Simulation summary

hexagonal lanthanum oxide (P-3m1), oxygen vacancy neighboring the lanthanum vacancy, charge -2, spin 1/2, on the O site with 4 La at a mean 2.39 Å, about Cs symmetry, nucleus: La with 6 O at 2.35 to 2.66 Å, 4.02 Å from the atom with the most spin, mean of 2 alike | HSE06 hybrid DFT (remark: the isotropic part lacks core polarization) | lanthanum-139 principal hyperfine constant closest to zero 237 MHz | middle eigenvalue of the ¹³⁹La hyperfine interaction tensor (ordered by absolute value) 242 MHz | largest-magnitude principal value of the ¹³⁹La hyperfine tensor 316 MHz
monoclinic hafnium oxide (P21/c), oxygen vacancy neighboring a lanthanum-for-hafnium substitution, charge +2, spin 1/2, on the O site with 3 Hf at a mean 2.08 Å, about C1 symmetry, nucleus: La with 8 O at 2.22 to 3.26 Å, part of the defect, 3.26 Å from the atom with the most spin | HSE06 hybrid DFT (remark: the isotropic part lacks core polarization) | lanthanum-139 principal hyperfine constant closest to zero -6.49 MHz | middle eigenvalue of the ¹³⁹La hyperfine interaction tensor (ordered by absolute value) -8.22 MHz | largest-magnitude principal value of the ¹³⁹La hyperfine tensor -9.51 MHz
HfZrO4 (Pc), La on Hf's site, polar orthorhombic phase, Hf and Zr in alternate (001) planes, charge 0, spin 1/2, about C1 symmetry, nucleus: La with 8 O at 2.22 to 3.03 Å, part of the defect, 4.7 Å from the atom with the most spin | HSE06 hybrid DFT (remark: a lower, rearranged state exists; the defect's images may have set the spin's place; the isotropic part lacks core polarization) | lanthanum-139 principal hyperfine constant closest to zero 17.9 MHz | middle eigenvalue of the ¹³⁹La hyperfine interaction tensor (ordered by absolute value) 18.1 MHz | largest-magnitude principal value of the ¹³⁹La hyperfine tensor 73.5 MHz